Calculated properties

MnNi6Be3Si2 in P4/nmm / DFT (r2SCAN) / shear modulus G: 76 GPa / E: 202 GPa
L10 NiPd, (100)-oriented surface / DFT (PBEsol) / surface energy per unit area: 2.2 J m⁻²
Cs2TlNiCl6 in P4/mmm / hybrid DFT (HSE06) / calculated Eg^dir: 0.46 eV
As1 Fe1 Ni1 Sb1 in Pmn21, No. 31 / DFT (r2SCAN) / site magnetic moment (max.): 2.09 Bohr magnetons / magnetisation μ0M: 0.32 T / absolute value of the spin polarization at EF: 28 % / energy by which FM order is favored over the best competing order: 4 meV per magnetic atom
Rb2CoO3 in Cmce / hybrid DFT (HSE06) / average volume per atom: 19 Å3/atom
Co1 Ga1 Ge2 in P-3m1, No. 164 / r2SCAN, harmonic / lowest zone-centre optical mode frequency calculated with r2SCAN (negative if imaginary): 62 1/cm / largest vibrational wavenumber at the Brillouin-zone centre (r2SCAN, LO shift omitted): 280 1/cm / r2SCAN minimum phonon frequency ω_min over cell-doubling modes (< 0 if imaginary): 38 1/cm / r²SCAN minimum phonon frequency (negative if imaginary, otherwise set to 0): 0 1/cm / upper limit of the r2SCAN phonon spectrum: 297 1/cm / mean vibrational frequency from the r²SCAN functional: 178 1/cm
Ga1 O6 Ru1 Sr2 in I4/m, No. 87 / DFT (r2SCAN) / site magnetic moment (max.): 1.53 Bohr magnetons / magnetisation μ0M: 0.00 T / energy by which FM order is favored over the best competing order: -50 meV per magnetic atom
Ir1 O6 Ti2 in P21/c, No. 14 / r2SCAN+U / mass density: 6.79 g/cm^3 / decomposition energy (negative if stable): 42 meV atom⁻¹ / electronic density of states at the Fermi level N(EF): 0.12 per eV per atom
pyrochlore cadmium pyrotantalate / DFT (r2SCAN) / formation energy: -2.5 eV/atom
copper stannate (CuSnO3) in P-1, No. 2, start: HSE06 / spin-polarised G0W0 from HSE06 / height of the lowest empty d state above the conduction band bottom from one-shot GW on top of HSE06: 0.61 eV
Y2PtP2S in P21/m / r2SCAN+rVV10 / average volume per atom: 20 Å3/atom
Sc5MgSi in P2/m / DFT (r2SCAN) / magnetic moment per atom: 0.0 μ_B/atom